Simulation summary

1. rock-salt AgCl (space group Fm-3m), (001) surface, 10.9 Å film: MACE-MPA-0 (machine-learned potential) surface formation energy 0.1 J/m²
2. In₃GaSe₄ (space group Pm, no. 6), free-standing 2D crystal, number of layers: 1: rev-vdW-DF2 (remark: doubtful) directionally averaged hole effective mass (harmonic mean) 6.308 m_0